First-principles data

Within r2SCAN+rVV10, from the Fermi surface, m-TaS3 is found to have a mean plasma frequency of 2.08 eV.
Within r2SCAN, from the Fermi surface, Sr3Ir (space group Cmcm) is found to have a mean plasma frequency of 2.57 eV.
Within r2SCAN, from the Fermi surface, α-ZrSi is found to have a mean plasma frequency of 2.85 eV.
ZrTa2N (space group P4/nmm) was studied in r2SCAN, from the Fermi surface, where its mean plasma frequency equals 4.53 eV.
Within r2SCAN, from the Fermi surface, Ir2Si (space group Pnma) is found to have a mean plasma frequency of 3.18 eV.
Within r2SCAN+D4, from the Fermi surface, IrSb2 (space group P-1) is found to have a mean plasma frequency of 2.04 eV.
Within r2SCAN, from the Fermi surface, L12 Pd3Au (space group Pm-3m) is found to have a mean plasma frequency of 6.16 eV.
Y3C5 (space group P4/mmm) was studied in r2SCAN, from the Fermi surface, where its mean plasma frequency equals 2.65 eV.